DFT results

At the r2SCAN-D4//ωB97X-D3(BJ) level, the gas-phase protolysis GeH4 + HBr → GeH3Br + H2 (remark: the same calculation in ωB97M-V missed its lab check on activation energies) shows an enthalpic barrier at 298 K from infinitely separated reactants along the singlet reaction path of 144.0 kJ/mol.